Calculated properties

Formula & Case & Method & Remark & Base-10 logarithm of the forward reaction rate constant in s⁻¹ at 200 °C & Base-10 logarithm of the forward reaction rate constant in s⁻¹ at 300 °C & Base-10 logarithm of the forward reaction rate constant in s⁻¹ at 400 °C & log10 k$_b$ (s⁻¹ per site, unit coverages) at 300 °C \\
\hline
reaction Hf(NH2)CpCl3* → HfCpCl3* + NH2* on Hf/N-terminated HfN(100) & - & harmonic transition-state theory on RPBE//rev-vdW-DF2 & - & -0.1 & 2.1 & 3.6 & 6.7 \\
HCOOH* → HCOO* + H* on Ru(10$\bar{1}$5) precovered with 8.9 O/nm² & supercell area of 1.35 nm² & harmonic transition-state theory on r2SCAN+rVV10//rev-vdW-DF2 & the same calculation in rev-vdW-DF2 missed its lab check on clean surfaces' barriers; the layer rearranges into a higher form than its reference, and a lower one may exist; the search may have missed a lower arrangement of the layer & 4.5 & 6.1 & 7.2 & 3.1 \\